DFT results

compound; space group; system; method; remark; result
ZrMoN2; P-6m2; at 2.5 GPa; PW91; -; "average DOS within approximately ±0.2 eV of the Fermi level 0.526 states/eV per atom; average v_F 2.640 10⁵ m/s"
AgAsSe2; R-3m; -; DFT-LDA; doubtful; average DOS within approximately ±0.2 eV of the Fermi level 0.147 states/eV per atom